Simulation summary

MnSc2TiO6 in R3, No. 146 by r2SCAN+U -> electron density of states mass 13 m_e, effective density of conduction states at 300 K 1.2e+21 per cm³, distance to the next conduction band of its spin 0.01 eV, hole mass 24 m_e, hole density of states mass 24 m_e, effective density of valence states at 300 K 3e+21 per cm³
MgHfZn6 in Amm2, No. 38 by r2SCAN meta-GGA (remark: metallic, and in good metals electrons carry most of the heat) -> bulk over shear modulus 2.04, longitudinal sound speed 4.42 km/s, transverse sound speed 2.41 km/s, mean sound speed 2.69 km/s, Debye temperature 319 K, minimum lattice thermal conductivity 0.82 W/(m K)
Ti2Se9 in P-1 by r2SCAN+rVV10 -> elastic constant (C45) 3.7 GPa, elastic constant (C46) 3.9 GPa, elastic constant (C56) 6.2 GPa
Ac2Fe3CoSi4 in P-4m2 by r2SCAN meta-GGA -> mean Bader charge (Ac) 1.67 e, mean Bader charge (Fe) -0.13 e, mean Bader charge (Co) -0.43 e, mean Bader charge (Si) -0.63 e
Li2TaVSe4 in P-6m2, No. 187 by r2SCAN meta-GGA -> largest spin moment within a sphere 1.65 μB
TaRuP in P-62m, No. 189 by r2SCAN meta-GGA -> volume 14.1 Å³/atom
Sr2Sb2S5 in P21/c, No. 14 by r2SCAN+rVV10 -> calculated least direct gap slope with log volume 0.80 eV, hydrostatic bulk modulus 30.3 GPa
Zr4Zn3 in P6/mmm, No. 191 by r2SCAN meta-GGA -> mean Bader charge (Zr) 0.64 e, mean Bader charge (Zn) -0.85 e
LiZnInF6 in P42nm, No. 102 by HSE06 hybrid DFT -> calculated least direct gap 6.81 eV, calculated band gap with spin-orbit coupling 6.53 eV
Ta6Mo5Zn in Immm, No. 71 by r2SCAN meta-GGA -> unscreened plasma energy of free electrons 4.41 eV, least unscreened plasma energy over polarisations 4.07 eV, lowest plasmon 23.01 eV, plasmonic quality −ε1/ε2 at 633 nm 0.04, sunlight absorbed by an opaque piece 37 %, daylight through a 10 nm film 17 %
Y2SiO4(CO3) in P-1, No. 2 by r2SCAN shifted to the HSE06 gap -> refractive index at 589 nm (at 17° from c) 1.73, refractive index at 589 nm (at 33° from b) 1.81, refractive index at 589 nm (at 43° from a) 1.82
TlGaUBr6 in P-31c by r2SCAN+U -> hole mass (in the ab plane) 0.95 m_e, hole mass (along c) 1.4 m_e